## GaB2N2P in Cm, at 10 gigapascals
rev-vdW-DF2 results
lattice constant a: 13.54 Å
lattice constant b: 2.901 Å
lattice constant c: 7.344 Å
density: 3.771 g/cm³
mean distance to the nearest neighbour: 1.538 Å
shortest distance from Ga to its first shell of neighbours: 1.818 Å

## WMo3Se4Te4 in Imm2, +2.25% biaxial strain in the (010) plane
rVV10 results
lattice constant a: 3.552 Å
lattice constant b: 27.33 Å
lattice constant c: 6.134 Å
density: 7.239 g/cm³
mean distance to the nearest neighbour: 2.651 Å
shortest distance from W to its first shell of neighbours: 2.602 Å

## Sc3InN4 in P2_1/m, uniaxial strain ε = -1.5% along [100]
r²SCAN results
lattice constant a: 5.473 Å
lattice constant b: 3.238 Å
lattice constant c: 10.69 Å
density: 5.436 g/cm³
mean distance to the nearest neighbour: 2.234 Å
shortest distance from In to its first shell of neighbours: 2.289 Å

## RuPt in R-3m, +0.5% biaxial strain parallel to (0001)
r²SCAN results
lattice constant a: 2.749 Å
lattice constant c: 13.31 Å
density: 16.93 g/cm³
mean distance to the nearest neighbour: 2.728 Å
shortest distance from Pt to its first shell of neighbours: 2.728 Å
longest distance from Pt to its first shell of neighbours: 2.749 Å

## Hf2Ti3B2C3 in Cm, -0.5% biaxial strain parallel to (010)
GGA-PBE results
lattice constant a: 10.07 Å
lattice constant b: 4.572 Å
lattice constant c: 7.145 Å
density: 7.935 g/cm³
mean distance to the nearest neighbour: 2.198 Å
shortest distance from C to its first shell of neighbours: 2.124 Å

## Ti3HfCN3 in Amm2, +0.75% biaxial strain in the (100) plane
GGA-PBE results
lattice constant a: 3.073 Å
lattice constant b: 8.765 Å
lattice constant c: 6.211 Å
density: 7.467 g/cm³
mean distance to the nearest neighbour: 2.155 Å
shortest distance from N to its first shell of neighbours: 2.160 Å

## BaSrTiSnO6 in Pmmm
GGA-PBE results
lattice constant a: 4.075 Å
lattice constant b: 5.730 Å
lattice constant c: 5.750 Å
density: 6.030 g/cm³
mean distance to the nearest neighbour: 2.171 Å
shortest distance from O to its first shell of neighbours: 1.976 Å

## LuMnIn2Ga2 in Cmcm
GGA-PBE results
lattice constant a: 4.407 Å
lattice constant b: 18.72 Å
lattice constant c: 6.120 Å

## Zr2Sb2TeSe in P21/m, at 3 GPa
r²SCAN results
lattice constant a: 8.525 Å
lattice constant b: 3.984 Å
lattice constant c: 8.252 Å
density: 7.496 g/cm³
mean distance to the nearest neighbour: 2.916 Å
mean distance from the Zr site to its 9 nearest neighbours: 3.031 Å

## Al2PAs in P3m1, +1.5% biaxial strain in the (0001) plane
r²SCAN results
lattice constant a: 4.003 Å
lattice constant c: 19.18 Å
density: 2.992 g/cm³
mean distance to the nearest neighbour: 2.410 Å
shortest distance from Al to its first shell of neighbours: 2.375 Å
longest distance from Al to its first shell of neighbours: 2.458 Å

## GeSc2Se2Te2 in I-4m2, -3.6% biaxial strain parallel to (001)
r²SCAN results
lattice constant a: 5.569 Å
lattice constant c: 11.11 Å
density: 5.549 g/cm³
mean distance to the nearest neighbour: 2.757 Å
shortest distance from Ge to its first shell of neighbours: 2.787 Å
longest distance from Ge to its first shell of neighbours: 2.838 Å

## GeSi3C3Sn in R3m, uniaxial strain ε = -0.5% along [1-100]
GGA-PBEsol results
lattice constant a: 3.324 Å
lattice constant c: 34.54 Å
density: 4.683 g/cm³
mean distance to the nearest neighbour: 1.978 Å
shortest distance from Sn to its first shell of neighbours: 2.099 Å
longest distance from Sn to its first shell of neighbours: 2.228 Å

## Fe2P-type dinickel phosphide, uniaxial strain ε = -2.4% along [0001]
GGA-PBE results
lattice constant a: 5.933 Å
lattice constant c: 3.283 Å
density: 7.385 g/cm³
mean distance to the nearest neighbour: 2.268 Å
shortest distance from Ni to its first shell of neighbours: 2.219 Å
longest distance from Ni to its first shell of neighbours: 2.644 Å
measured: unstrained Ni2P (Fe2P type, P-62m): a = 5.85, c = 3.37 Å; unstrained Ni2P (hexagonal, P-62m): density = 7.33 g/cm³

## ZnBiF6 in R-3, uniaxial strain ε = -1.2% along [0001]
GGA-PBEsol results
lattice constant a: 5.616 Å
lattice constant c: 14.17 Å
density: 4.997 g/cm³
mean distance to the nearest neighbour: 2.011 Å
shortest distance from F to its first shell of neighbours: 1.991 Å
longest distance from F to its first shell of neighbours: 2.151 Å

## SnSi3C2Ge2 in P3m1, -2% biaxial strain parallel to (0001)
DFT-LDA results
lattice constant a: 3.496 Å
lattice constant c: 24.13 Å
density: 4.840 g/cm³
mean distance to the nearest neighbour: 2.050 Å
shortest distance from Ge to its first shell of neighbours: 2.260 Å
longest distance from Ge to its first shell of neighbours: 2.374 Å

## Ge2SbGaTe5 in P3m1
rev-vdW-DF2 results
lattice constant a: 4.200 Å
lattice constant c: 16.66 Å
density: 6.360 g/cm³
mean distance to the nearest neighbour: 2.928 Å
shortest distance from Te to its first shell of neighbours: 2.789 Å
longest distance from Te to its first shell of neighbours: 3.188 Å